Simulation summary

Hf7Nb12Mo2W7C21 (space group P1), close pair; PET-OMAD-S (machine-learned potential) (remark: doubtful: the cells may differ in a second way, such as a distortion that only some of them made, so their differences needn't come from the stated change); defect–defect interaction energy (negative if attractive) -0.010 eV